DFT-PBEsol predicts that ScTaO4 (I-4m2) has an electron band mass of 0.48 m_e.